With HSE06, we obtain for trigonal Ag3CaSr2 (P-3m1) (remark: doubtful: it includes the strain energy of another functional's geometry) a formation energy of -0.22 eV atom⁻¹.

Calculations on a neutral Nb vacancy (9-fold site) in Nb3Te2 (I4/mmm) (25-atom cell, Te-rich) with vdW-DF3-opt1 (remark: doubtful: it includes the strain energy of another functional's geometry) yield a formation energy of 1.52 eV.

Calculations on a (10-10) film of Zr6CO2 (about 15 Å thick (on the ordered crystal's own axes)) with vdW-DF3-opt2 yield a vacuum work function of 3.36 eV.

With r2SCAN, we obtain for substitutional titanium on the indium site in rhombohedral Al3InPAs3 (R3m) (1/4 substitution) a total spin magnetic moment of the cell of 1 μB and a largest atomic spin magnetic moment of 0.772 μB.

Calculations on the (001) surface plane of orthorhombic Rh2Ta (Pnma) (8.2 Å thin film) with PBEsol yield a DOS near E_F (about ±0.2 eV) of 0.540 states/eV per atom.

With PBEsol, we obtain for substitutional antimony on the tantalum site (next to 6 N) in orthorhombic Nb4Ta2CN5 (Pmm2) (1/8 substitution) a DOS near E_F (about ±0.4 eV) of 0.293 states/eV per atom.

Calculations on tetragonal MoNb2Si (P4_2/mmc) with PET-OMat-S (machine-learned potential) yield a formation energy of -0.36 eV atom⁻¹.

With PET-OMAD-S (machine-learned potential), we obtain for a neutral Sc-on-Pd antisite (4-fold site) in Sc2HfPd3Ge3 (Amm2) (36-atom cell, from the pure elements) a formation energy of 0.82 eV.

Calculations on substitutional aluminum on the germanium site in tetragonal CuAgSrGe2 (I-4m2) (10% Al doping) with r2SCAN yield a DOS near E_F (about ±0.4 eV) of 0.327 states/eV per atom.

With PBEsol+SOC, we obtain for cubic Laves phase Fe2Yb (remark: 4f moments left out) a DOS near E_F (about ±0.4 eV) of 1.357 states/eV per atom, a largest atomic spin magnetic moment of 2.162 μB and a maximum magnitude of the site-projected orbital moment of 0.057 μB.

Calculations on tetragonal Pd2SrSi2 (I4/mmm) with PBEsol yield a DOS near E_F (about ±0.2 eV) of 0.571 states/eV per atom.

Calculations on the (010) surface plane of triclinic Sn2In2Ag5 (P-1) (15.2 Å thin film) with HSE06 (remark: doubtful: it includes the strain energy of another functional's geometry) yield a surface energy σ of 0.50 J m⁻².